DFT results

Calculations on the (001) surface of Sn2HgBi2 (P-1) (11.5 Å film) with optB86b-vdW (remark: doubtful: it includes the strain energy of another functional's geometry) yield a surface energy per unit area of 0.61 J m-2. Calculations on a Ta₂W₃Mo₂(101̄1) slab (R3̄m) (slab thickness = 11.4 Å) with HSE06 (remark: doubtful: it includes the strain energy of another functional's geometry) yield a surface energy per unit area of 3.68 J m-2. With SCAN+rVV10, we obtain for a LaPdHg(101̄0) slab (P6̄2m) (slab thickness = 20.0 Å) (remark: doubtful: it includes the strain energy of another functional's geometry) a surface energy per unit area of 1.27 J m-2. With LDA, we obtain for the (100) surface of V5Sn (Cmmm) (4.3 Å film) (remark: doubtful: it includes the strain energy of another functional's geometry) a surface energy per unit area of 2.26 J m-2. With r2SCAN, we obtain for a Pt₂Cu(0001) slab (P6₃/mmc) (slab thickness = 6.6 Å) a surface energy per unit area of 1.11 J m-2. Calculations on a Mg₅Rh₆Sn(010) slab (Cmmm) (slab thickness = 6.6 Å) with r2SCAN yield a surface energy per unit area of 1.79 J m-2. Calculations on a TaPtAl(110) slab (F4̄3m) (slab thickness = 14.9 Å) with r2SCAN yield a surface energy per unit area of 2.60 J m-2. Calculations on the (10-10) surface of SrIn5 (P6/mmm) (4.5 Å film) with r2SCAN yield a surface energy per unit area of 0.57 J m-2. Calculations on the (010) surface of Ga5PAs3Sb (Imm2) (8.1 Å film) with LDA yield a surface energy per unit area of 0.79 J m-2. With r2SCAN, we obtain for the (100) surface of UFe4Sn2 (P42/mnm) (7.1 Å film) (remark: doubtful: it includes the strain energy of another functional's geometry) a surface energy per unit area of 1.59 J m-2. With HSE06, we obtain for an ordered AlAs₀.₂Sb₀.₈(100) slab (Imm2) (slab thickness = 6.4 Å) a surface energy per unit area of 0.68 J m-2. Calculations on the (110) surface of Ta5WRu4 (P4/mmm) (6.8 Å film) with MACE-MPA-0 (machine-learned potential) yield a surface energy per unit area of 2.15 J m-2.